* GaAlAs₂ in the P-4m2 structure with 3.12% substitution of Ga by Mg (3.4×10²⁰ cm⁻³), ordered-alloy model, periodic arrangement of neutral dopant atoms, cell size and shape as in the undoped r2SCAN bulk: r2SCAN (remark: the same calculation in HSE06 missed its lab check) relative change in the optical effective mass due to spin-orbit coupling for the undoped host at the same hole density in the rigid-band approximation 23 %
* InAlP₂ (P-4m2) with 6.25% of the P sites occupied by Si (1.4×10²¹ cm⁻³), ordered-alloy model, periodic arrangement of neutral dopant atoms, cell size and shape as in the undoped r2SCAN bulk: r2SCAN (remark: the same calculation in HSE06 missed its lab check) relative change in the optical effective mass due to spin-orbit coupling for the undoped host at the same hole density in the rigid-band approximation 4 %